hybrid DFT (HSE06) predicts that a-La<sub>2</sub>O<sub>3</sub>/a-SiO<sub>2</sub> interface with a nearby oxygen vacancy (0.3 Å from interface 1 on the amorphous SiO<sub>2</sub> side) (remark: one site in one model; this method missed its lab check) has an E(+2/0) − E<sub>V</sub>, with E<sub>V</sub> of amorphous La<sub>2</sub>O<sub>3</sub> of 2.47 eV.